DFT results

rhombohedral BeZn3STe3 (R3m) by r2SCAN meta-GGA → cell volume per atom 24.8 Å^3/atom
monoclinic Y3HfZr2P6 (C2/m) by PET-MAD-S 1.6 (machine-learned potential) → cell volume per atom 20.4 Å^3/atom